Computed values

| crystal | system | theory | remark | result |
|---|---|---|---|---|
| reaction Ir(cod)(Cp)* + O* → Ir(cyclo[CCHCHCHCH])(cod)* + OH* on Ir(111) | cod: 1,5-cyclooctadiene | rev-vdW-DF2 | this method missed its lab check; a lower path, on which other bonds change too, may exist; only an estimate, as no saddle converged | Ea relative to separately adsorbed reactants 0.71 eV |
| amorphous SiO2 with one OH group to six Si (modelled as Si36O75H6) | reaction Si-OH + HF → Si-F + H2O of one molecule with one Si-OH bond, at one 1.61 Å bond picked as typical, with the attacked Si bonded to 4 O, and the leaving O to 1 H and 1 Si at an angle of 119° to the bond | r2SCAN on r2SCAN+rVV10 geometries | not checked against measurements; the glass is a bond-switching model | pre-reactive complex energy relative to the separated reactants (free molecule and empty glass) -0.31 eV |